First-principles data

quartz (SiO2) (P3221, no. 154), pair made of Si-site Mg and Si-site P, charge 0, spin 1/2, about C1 symmetry, nucleus: O with 2 Si at 1.60 to 1.62 Å, 2.57 Å from the atom with the most spin by HSE06 hybrid DFT (remark: HSE06, which gave the structure, may spread the hole too far) → Np↑ − Np↓ in the atom's PAW sphere 0.049 electrons